Formula; Symmetry; measured; Method; Remark; Bulk modulus [GPa]
Ni5Co3Cu3; No. 8; -; MACE-MPA-0 (machine-learned potential); -; 185
Hf3UN4; No. 221; -; DFT (r2SCAN); -; 272
RbKGe2H6; No. 6; -; hybrid DFT (HSE06); -; 11
LaCoPb2Si; Fmm2; -; MACE-MPA-0 (machine-learned potential); -; 73
AgTaSe3; No. 63; -; PET-OMAD-S (machine-learned potential); -; 79
Mg4PdAl; I422; -; DFT (PBEsol); -; 61
Zr3TiSi4O16; No. 5; -; MACE-MPA-0+D3(BJ) (machine-learned potential); -; 220
Hf3Ti4N7; R3m; -; MACE-MPA-0 (machine-learned potential); -; 262
Ni15In4Sn; No. 123; -; DFT (r2SCAN); doubtful; 175
ZrAgAl; No. 187; -; SevenNet-0 (machine-learned potential); doubtful: it relaxed to a cell whose proportions differ from the given one's by over 8%; 101
Na3MoO3F3; R3; -; DFT (PBEsol); -; 47
YSc3Pd8Cu4; No. 71; -; SevenNet-l3i5 (machine-learned potential); -; 125
IrCoCuAl; F-43m; -; SevenNet-0 (machine-learned potential); -; 203
Hf6Ta4AlGaC4; Cm; -; MACE-MPA-0 (machine-learned potential); -; 157
Mg3Ir2PtIn3; No. 189; -; PET-OMat-S (machine-learned potential); -; 97
AgCuF3; No. 62; -; DFT (PBEsol); -; 100
Mg3ZnC4N8; No. 166; -; PET-OMat-S (machine-learned potential); -; 92
Ti2AgAl3; No. 156; -; DFT (PBEsol); -; 105
Ga2B5N6P; No. 160; -; PET-OMAD-S (machine-learned potential); -; 248
Mo4Rh8Co3Ni; No. 8; -; MACE-MPA-0 (machine-learned potential); -; 276
Nb5VW4; No. 123; -; SevenNet-0 (machine-learned potential); -; 234
Ga3AlAs2Sb2; No. 8; -; SevenNet-l3i5 (machine-learned potential); -; 49
Au2InSn; Pmmn; -; DFT (PBEsol); -; 92
Sc3ZrPd2; No. 123; -; PET-OMat-S (machine-learned potential); -; 87
IrGe4; Ccce; -; PET-MAD-S 1.6 (machine-learned potential); doubtful: it relaxed to a cell whose proportions differ from the given one's by over 8%; 106
Lu4SO7; No. 8; -; DFT (r2SCAN); -; 133
PtIn4Ga; P4/mmm; -; DFT (PBEsol); -; 68
Ta3W2Mo; Cmmm; -; SevenNet-0 (machine-learned potential); -; 244
Pb6Se5Te; P-3m1; -; PET-OMAD-S (machine-learned potential); -; 46
ScAl2In3N6; P31m; -; PET-MAD-S 1.6 (machine-learned potential); -; 163
MoIr4Rh2Ga; No. 123; -; PET-MAD-S 1.6 (machine-learned potential); -; 272
2H-WS2; -; bulk modulus = 61 GPa; r2SCAN+rVV10; -; 60